[vdW-DF-cx] orthorhombic tungsten phosphide (001) surface, 12.5 Å film: DOS near EF (about ±0.2 eV) = 0.541 states/eV per atom